{"compound": "CuAlO2", "space_group": "P3m1", "method": "GGA-PBE", "formation energy per atom [eV per atom]": -1.63}
{"compound": "Ga2AlP3", "space_group": "Cmc21", "system": "Cmc21 order with 44% unlike pairs", "method": "MACE-MPA-0 (machine-learned potential)", "formation energy per atom [eV per atom]": -0.49}
{"compound": "KRu2S6", "space_group": "Fd-3m", "method": "GGA-PBE", "formation energy per atom [eV per atom]": -0.12}
{"compound": "PbSi2C2Sn", "space_group": "P3m1", "method": "GGA-PBEsol", "formation energy per atom [eV per atom]": 0.46}
{"compound": "Nb2Mo4IrPt", "space_group": "Pm", "method": "r²SCAN", "formation energy per atom [eV per atom]": -0.23}
{"compound": "Ba3HfNb2O9", "space_group": "P4/mmm", "method": "r²SCAN", "formation energy per atom [eV per atom]": -3.36}
{"compound": "D0a Cu3Al", "method": "r²SCAN", "formation energy per atom [eV per atom]": -0.20, "experimental value": "Cu3Al (phase not stated): formation enthalpy = -0.182 eV/atom (298 K)"}
{"compound": "β-FeB", "space_group": "Pnma", "method": "GGA-PBEsol", "formation energy per atom [eV per atom]": -0.43, "experimental value": "formation enthalpy = -17 kcal/mol (298 K)"}
{"compound": "GaB7N4Sb4", "space_group": "Pmm2", "method": "LDA", "remark": "doubtful: it includes the strain energy of another functional's geometry", "formation energy per atom [eV per atom]": 0.21}
{"compound": "GaInB2N4", "space_group": "P4/mmm", "method": "LDA", "remark": "doubtful: it includes the strain energy of another functional's geometry", "formation energy per atom [eV per atom]": 0.63}
{"compound": "ordered Sn0.5Si0.5C", "space_group": "R3m", "method": "GGA-PBEsol", "formation energy per atom [eV per atom]": 0.39}
{"compound": "Ba2ZrTiO6", "space_group": "P4/mmm", "method": "GGA-PBE", "remark": "doubtful: it includes the strain energy of another functional's geometry", "formation energy per atom [eV per atom]": -3.16}
{"compound": "CuSnP2", "space_group": "I-42d", "method": "r²SCAN", "remark": "doubtful: it includes the strain energy of another functional's geometry", "formation energy per atom [eV per atom]": -0.04}
{"compound": "Ca2AgGa", "space_group": "Amm2", "method": "GGA-PBE", "formation energy per atom [eV per atom]": -0.37}
{"compound": "WNbO4", "space_group": "Cmmm", "method": "GGA-PBE", "remark": "doubtful: it includes the strain energy of another functional's geometry", "formation energy per atom [eV per atom]": -2.21}
{"compound": "ordered W0.25Mo0.75Ru3", "space_group": "Pmm2", "method": "GGA-PBEsol", "formation energy per atom [eV per atom]": -0.06}
{"compound": "ZrSi3C2Ge2", "space_group": "P3m1", "method": "PET-OMAD-S (machine-learned potential)", "remark": "doubtful: it includes the strain energy of another functional's geometry", "formation energy per atom [eV per atom]": 0.09}
{"compound": "In6WO12", "space_group": "R-3", "method": "GGA-PBEsol", "formation energy per atom [eV per atom]": -1.74}
{"compound": "Al4PAs2Sb", "space_group": "Cm", "method": "PBE+D3(BJ)", "formation energy per atom [eV per atom]": -0.34}
{"compound": "Pb5SSe2Te2", "space_group": "Imm2", "method": "revPBE", "formation energy per atom [eV per atom]": -0.54}
{"compound": "ordered AlP0.5As0.5", "space_group": "F-43m", "method": "revPBE", "remark": "doubtful: it includes the strain energy of another functional's geometry", "formation energy per atom [eV per atom]": -0.55}
{"compound": "Li2BiNbO6", "space_group": "R3", "method": "revPBE", "remark": "doubtful: it includes the strain energy of another functional's geometry", "formation energy per atom [eV per atom]": -1.73}
{"compound": "AlP2N3", "space_group": "Fmm2", "method": "LDA", "remark": "doubtful: it includes the strain energy of another functional's geometry", "formation energy per atom [eV per atom]": 0.03}
{"compound": "Zn5HgTe6", "space_group": "P3m1", "method": "MACE-MPA-0 (machine-learned potential)", "formation energy per atom [eV per atom]": -0.44}
{"compound": "ZrSi2O6", "space_group": "C2", "method": "GGA-PBE", "formation energy per atom [eV per atom]": -2.89}
{"compound": "Ni2AgCuPd2", "space_group": "Amm2", "method": "LDA", "remark": "doubtful: it includes the strain energy of another functional's geometry", "formation energy per atom [eV per atom]": 0.38}
{"compound": "Fe6CdSb4", "space_group": "P-6m2", "method": "GGA-PBE", "formation energy per atom [eV per atom]": 0.26}
{"compound": "ordered NaCl0.8Br0.2", "space_group": "I4/mmm", "method": "GGA-PBE", "formation energy per atom [eV per atom]": -1.89}
{"compound": "Cu5Cl4Br", "space_group": "I4/mmm", "method": "PBE+D3(BJ)", "remark": "doubtful: it includes the strain energy of another functional's geometry", "formation energy per atom [eV per atom]": -0.25}
{"compound": "Ti2NbN3", "space_group": "C2/m", "method": "GGA-PBE", "remark": "doubtful: it includes the strain energy of another functional's geometry", "formation energy per atom [eV per atom]": -1.55}
{"compound": "LiInTe2", "space_group": "P3m1", "method": "PBE+D3(BJ)", "formation energy per atom [eV per atom]": -0.52}
{"compound": "GeC", "space_group": "P-6m2", "method": "GGA-PBE", "formation energy per atom [eV per atom]": 1.54}